DFT results

- cubic scandium nitride in Fm$\bar{3}$m, in shear on (111) along [11-2], other stresses relaxed: r2SCAN meta-GGA length of the most stretched Sc–N bond at 0% shear strain 2.249 Å, length of the most stretched Sc–N bond at 1.4% shear strain 2.257 Å, length of the most stretched Sc–N bond at 3.5% shear strain 2.269 Å, length of the most stretched Sc–N bond at 7% shear strain 2.293 Å